With LAK on r²SCAN geometries, we obtain for a Ga atom (bonded to 4 O; 3.44 Å from the defect) at an O vacancy holding two H (charge 0; as two H on metals; the missing O was bonded to 2 In and 2 Zn; nearest metals In at 2.0 Å, Zn at 2.2 Å, In at 2.3 Å, Zn at 2.5 Å and Zn at 3.5 Å) in low-density non-crystalline InGaZnO₄ (mass density 5.53 g/cm³) (remark: such values missed their lab check; a learned potential made the glass; the sign means little, as η is near 1) a gallium-71 quadrupolar coupling C_Q of 17.6 MHz.